compound, symmetry, system, functional, result
δ-NW, #187, "neutral vacancy on the W sublattice, W-rich conditions", r²SCAN, formation energy before relaxation -2.56 eV; change in total magnetic moment 0.0 μB
InP, -, Mg on the In site next to Mg on the In site, r²SCAN, "binding energy E_b (Mg(In)⁻ + Mg(In)⁻ ⇌ (Mg(In)–Mg(In))²⁻, > 0 is attractive) -0.29 eV"